First-principles data

Q: What does DFT-r2SCAN give for cubic V3W5 (space group #229) (-1.2% uniaxial strain along [111])?
A: The density of states within about 0.2 eV of the Fermi level is 0.557 states/eV per atom and the uniaxial stress, positive in tension is -3.665 GPa.

Task: estimate the DD-PBE0 result for monoclinic Ag2SiSe3 (space group #9) (at 1.5 GPa).
Answer: calculated smallest direct gap 1.935 eV